At the r2SCAN level, strontium incorporated on the tungsten sublattice in α-tungsten diphosphide (1 in 12) shows a substitution energy E_sub of 3.1 eV.
According to HSE06, Ag substituting for Au in Sr8RhAu2 [C2/m] (1 in 6) has a substitution energy E_sub of 1.1 eV.
According to r²SCAN+SOC, As substituting for Ge (site 1 of 5) in SnSi6C2Ge5 [P1] (1 in 10) (remark: doubtful: it includes the strain energy of another functional's geometry) has a substitution energy E_sub of 0.3 eV.
At the r²SCAN+D3(BJ)-ATM level, Ge substituting for Sn in CdSnO3 [Pnma] (1 in 8) shows a substitution energy E_sub of 0.6 eV.
According to PET-OMat-S (machine-learned potential), lead incorporated on the tantalum sublattice in TiTaV2Ge2 [P4mm] (1 in 4) has a substitution energy E_sub of 3.8 eV.
At the AM05 level, antimony incorporated on the tellurium sublattice (site 2 of 2) in Cd7S2Se3Te2 [Cm] (1 in 6) (remark: doubtful: it includes the strain energy of another functional's geometry) shows a substitution energy E_sub of 1.4 eV.
According to optB88-vdW, strontium incorporated on the titanium sublattice (site 2 of 2) in D024 TiPt3 (1 in 12) (remark: doubtful: it includes the strain energy of another functional's geometry) has a substitution energy E_sub of 1.4 eV.
At the PBEsol level, calcium incorporated on the strontium sublattice in SrCuCrAs2 [I-4m2] (1 in 5) shows a substitution energy E_sub of 0.3 eV.
At the MACE-MPA-0 (machine-learned potential) level, Cl substituting for S (site 3 of 3) in La3TiAlS7 [P63] (1 in 14) (remark: doubtful: it relaxed to a cell whose proportions differ from the given one's by over 8%) shows a substitution energy E_sub of 0.0 eV.
According to TM, gallium incorporated on the silicon sublattice (site 1 of 8) in GeSi8C [R3m] (1 in 32) (remark: doubtful: it includes the strain energy of another functional's geometry) has a substitution energy E_sub of 0.7 eV.
According to HSE06, phosphorus incorporated on the carbon sublattice in SnSi3CGe3 [Pmm2] (1 in 4) (remark: doubtful: it includes the strain energy of another functional's geometry) has a substitution energy E_sub of -2.1 eV.
At the PBEsol level, fluorine incorporated on the nitrogen sublattice in pyrite-type GeN2 (1 in 16) shows a substitution energy E_sub of -0.8 eV.
According to HSE06, I substituting for Cl in LuWO4Cl [P-1] (1 in 4) (remark: doubtful: it includes the strain energy of another functional's geometry) has a substitution energy E_sub of 1.3 eV.
According to r²SCAN+D3(BJ)-ATM, tin incorporated on the gallium sublattice (site 1 of 2) in In5Ga2As7 [Cm] (1 in 6) (remark: doubtful: it includes the strain energy of another functional's geometry) has a substitution energy E_sub of 0.8 eV.
At the vdW-DF-C09 level, Pb substituting for In in InAu2Bi [Pmmn] (1 in 8) (remark: doubtful: it includes the strain energy of another functional's geometry) shows a substitution energy E_sub of 0.4 eV.
At the LDA level, gallium incorporated on the aluminum sublattice in WZnAl2 [I4/mmm] (1 in 18) (remark: doubtful: it includes the strain energy of another functional's geometry) shows a substitution energy E_sub of 0.2 eV.
At the r²SCAN+D3(BJ) level, Al substituting for Ta (site 1 of 2) in 6R-TaSe2 [R3m] (1 in 8) shows a substitution energy E_sub of 0.6 eV.
According to MACE-MPA-0 (machine-learned potential), indium incorporated on the mercury sublattice in K2HgSiTe4 [I-42m] (1 in 4) has a substitution energy E_sub of -0.6 eV.
According to r2SCAN, cadmium incorporated on the aluminum sublattice in PtAuAl4 [P4/mmm] (1 in 16) has a substitution energy E_sub of 1.1 eV.
According to r2SCAN, Ga substituting for Sn in SnSb11 [P3m1] (1 in 4) has a substitution energy E_sub of 0.3 eV.
At the r2SCAN level, copper incorporated on the cadmium sublattice (site 1 of 6) in Cd2SSe [Pm] (1 in 12) shows a substitution energy E_sub of 1.6 eV.
According to LDA, bismuth incorporated on the silicon sublattice (site 1 of 2) in MgRh2Zn3Si2 [P3m1] (1 in 8) (remark: doubtful: it includes the strain energy of another functional's geometry) has a substitution energy E_sub of 2.3 eV.
At the SCAN+rVV10 level, phosphorus incorporated on the selenium sublattice in Cd2ZnSeTe2 [Cm] (1 in 6) (remark: doubtful: it includes the strain energy of another functional's geometry) shows a substitution energy E_sub of 1.8 eV.
At the r2SCAN level, tungsten incorporated on the hafnium sublattice in MgHfZrZn [P4mm] (1 in 8) shows a substitution energy E_sub of 1.2 eV.
According to SevenNet-l3i5 (machine-learned potential), tin incorporated on the gallium sublattice in Sc3GaN4 [C2/m] (1 in 4) has a substitution energy E_sub of 0.8 eV.
At the BEEF-vdW level, titanium incorporated on the niobium sublattice in Ta2NbW5 [P-4m2] (1 in 4) (remark: doubtful: it includes the strain energy of another functional's geometry) shows a substitution energy E_sub of 0.1 eV.
At the MS-PBEl level, Cl substituting for Se (next to 4 Ca) in BaCa2MgSe4 [Cmcm] (1 in 16) (remark: doubtful: it includes the strain energy of another functional's geometry) shows a substitution energy E_sub of 0.5 eV.
At the PET-MAD-S 1.6 (machine-learned potential) level, phosphorus incorporated on the selenium sublattice (next to 1 Nb and 2 Ti) in a sheet of Nb2TiSe6 (1 in 18) shows a substitution energy E_sub of 1.2 eV.
According to r2SCAN, silicon incorporated on the aluminum sublattice in AgAl4 [C2/m] (1 in 24) has a substitution energy E_sub of 0.7 eV.
At the HSE06 level, germanium incorporated on the gallium sublattice (site 3 of 3) in a sheet of InGa3Se4 (1 in 12) (remark: doubtful: it includes the strain energy of another functional's geometry) shows a substitution energy E_sub of 2.1 eV.
At the r2SCAN level, zirconium incorporated on the tungsten sublattice in WTi2VC4 [R-3m] (1 in 4) shows a substitution energy E_sub of -1.5 eV.
According to HSE06, gold incorporated on the nickel sublattice in Ti3Ni4Ge2Si2 [C2/m] (1 in 12) has a substitution energy E_sub of 1.7 eV.